Simulation summary

With r2SCAN, we obtain for a Sb atom occupying a Sc lattice site in ScAl7N8 in Cm (chemically ordered alloy) a d_min(Sb–N), q = +2 of 1.96 Å, an off-centre displacement of the Sb atom at charge +2 of 0.03 Å, a d_min(Sb–N), q = +1 of 2.04 Å, an off-centre displacement of the Sb atom at charge +1 of 0.14 Å, a d_min(Sb–N), q = 0 of 2.05 Å and an off-centre displacement of the Sb atom at charge 0 of 0.10 Å. With DD-RSH-CAM, we obtain for Sb on Ga's site in GaAl7N8 in Cm (an ordered alloy) a d_min(Sb–N), q = -2 of 2.12 Å and an off-centre displacement of the Sb atom at charge -2 of 0.41 Å. With HSE06, we obtain for Sb on Al's site in YAl3N4 in Cm (an ordered alloy, on the 2a site with 4 N neighbours at a mean 1.96 Å) a d_min(Sb–N), q = +2 of 2.00 Å, an off-centre displacement of the Sb atom at charge +2 of 0.05 Å, a d_min(Sb–N), q = 0 of 2.09 Å, an off-centre displacement of the Sb atom at charge 0 of 0.16 Å, a d_min(Sb–N), q = -2 of 2.22 Å and an off-centre displacement of the Sb atom at charge -2 of 0.47 Å. With r2SCAN, we obtain for a Sb atom occupying a B lattice site in Al7BN8 in Cm (chemically ordered alloy) a d_min(Sb–N), q = +2 of 1.99 Å, an off-centre displacement of the Sb atom at charge +2 of 0.09 Å, a d_min(Sb–N), q = +1 of 2.07 Å, an off-centre displacement of the Sb atom at charge +1 of 0.13 Å, a d_min(Sb–N), q = 0 of 2.09 Å and an off-centre displacement of the Sb atom at charge 0 of 0.16 Å.